Simulation summary

gas-phase abstraction from Al(CH3)3 by OH to form Al(CH2)(CH3)2 and H2O
functional: ωB97M-V//ωB97X-D3(BJ)
remark: this method missed its lab check on activation energies; the saddle lies below the separated products
enthalpy of activation at 298 K (doublet pathway, from separated reactants): -102.6 kJ/mol

gas-phase reaction AsH2Cl → AsH + HCl
functional: PBE0-D3(BJ)
remark: not checked against measurements; the products need a change of spin
one-step enthalpic barrier at 298 K: 221.9 kJ/mol
single-step entropy of activation, ΔS‡, at 298 K and 1 bar: 13 J/(mol K)

gas-phase reaction Al(N(CH3)2)F2 → AlHF2 + CH3NCH2
functional: RPBE//PBE0-D3(BJ)
remark: the same calculation in ωB97M-V missed its lab check on main-group barriers
enthalpy barrier at 298 K for one step: 142.5 kJ/mol

formation of RuH(NH2)(CO)4 from Ru(CO)4 and NH3 by gas-phase oxidative addition
functional: PBE0-D3(BJ)//ωB97X-D3(BJ)
remark: the same calculation in ωB97M-V missed its lab check on activation energies
enthalpic barrier at 298 K from infinitely separated reactants along the singlet reaction path: 82.5 kJ/mol

the gas-phase reaction Sc(MeCp)3 → Sc(cyclo[C(CH2)CHCHCHCH])(MeCp) + MeCpH, MeCpH: 1-methylcyclopentadiene
functional: ωB97M(2)//PBE0-D3(BJ)
remark: the same calculation in ωB97M-V missed its lab check on main-group barriers; the saddle lies below the separated products; a bond opens before this saddle, over an unknown barrier
enthalpy barrier at 298 K for one step: 180.0 kJ/mol

gas-phase reaction ReO3Me + NH3 → ReO3(NH2) + CH4
functional: ωB97M-V//PBE0-D3(BJ)
remark: not checked against measurements; the barrier from the reactants' complex may be much higher
enthalpy of activation at 298 K (one step, relative to separated reactants): 177.3 kJ/mol
Gibbs free energy of activation at 298 K and 1 bar (one step, relative to separated reactants): 219 kJ/mol
Gibbs free energy of activation at 500 K and 1 bar (one step, relative to separated reactants): 249 kJ/mol
Gibbs free energy of activation at 700 K and 1 bar (one step, relative to separated reactants): 277 kJ/mol

gas-phase reaction cyclo[C(CH3)(SiCl3)CHCHCHCH] → cyclo[C(CH2)CHCHCHCH] + SiHCl3
functional: ωB97M-V//PBE0-D3(BJ)
remark: this method missed its lab check on main-group barriers
enthalpy barrier at 298 K for one step: 342.7 kJ/mol

gas-phase reaction Rh(EtCp)(cod) + NH3 → Rh(NH2)(cod) + EtCpH, cod: 1,5-cyclooctadiene
functional: PBE0-D3(BJ)
remark: not checked against measurements; the saddle lies below the separated products; the barrier from the reactants' complex may be much higher
enthalpy of activation at 298 K (one step, relative to separated reactants): 142.3 kJ/mol
ΔS‡ (298 K, 1 bar), one step, relative to separated reactants: -150 J/(mol K)